Computed values

With GGA-PBEsol, we obtain for Mg4Hf4CuAg3Zn4 [P-43m] an energy of mixing from MgHfCuZn and MgHfAgZn in the F-43m structure of -0.448 meV/atom.